Relaxed structures from a DFT study of the gas-phase protolysis IrF6 + CH3SH → Ir(CH3S)F5 + HF

They can include metastable forms and fragments. Learned potentials proposed many of the starting structures.

A free molecule (1 C, 5 F, 3 H, 1 Ir and 1 S atoms, doublet), relaxed in ωB97X-D3(BJ):
11
pbc="F F F"
Ir 0.898 0.693 -0.549
C -1.419 -0.949 0.895
H -0.536 -1.499 1.262
H -2.291 -1.068 1.55
H -1.622 -1.309 -0.128
S -0.977 0.757 0.781
F -0.041 -0.396 -1.729
F 1.767 1.761 0.686
F 0.283 2.202 -1.497
F 2.414 0.645 -1.651
F 1.525 -0.836 0.38

A free molecule (1 C, 5 F, 3 H, 1 Ir and 1 S atoms, quartet), relaxed in ωB97X-D3(BJ):
11
pbc="F F F"
Ir 0.012 -0.51 1.155
C -0.059 0.665 -1.813
H 0.987 0.919 -1.58
H -0.706 1.426 -1.349
H -0.23 0.588 -2.894
S -0.424 -0.901 -1.061
F -1.568 -1.386 1.617
F 0.378 -0.16 2.963
F 1.595 0.372 0.676
F -0.856 1.145 1.021
F 0.871 -2.158 1.265

The products' complex (1 C, 6 F, 4 H, 1 Ir and 1 S atoms, quartet), relaxed in ωB97X-D3(BJ):
13
pbc="F F F"
Ir 0.759 -0.013 1.172
F 1.759 -0.976 2.437
F 2.35 0.777 0.552
F 0.945 -1.355 -0.08
F 0.45 1.38 2.333
F -0.821 -0.892 1.836
F -2.446 -0.655 -0.059
C -0.179 0.463 -1.922
H -0.646 1.08 -2.699
H 0.905 0.359 -2.085
H -0.637 -0.536 -1.879
S -0.443 1.254 -0.357
H -1.995 -0.884 0.751

The reactants' complex (1 C, 6 F, 4 H, 1 Ir and 1 S atoms, quartet), relaxed in ωB97X-D3(BJ):
13
pbc="F F F"
Ir 1.288 0.788 -0.83
F -0.182 0.165 -1.77
F 2.452 -0.122 -1.968
F 1.42 2.29 -1.92
F 1.12 -0.8 0.305
F 0.044 1.708 0.357
F 2.668 1.355 0.236
C -1.767 -1.257 0.735
H -1.895 -2.335 0.891
H -1.394 -1.041 -0.276
H -2.718 -0.726 0.899
S -0.584 -0.656 1.922
H -0.452 0.631 1.42
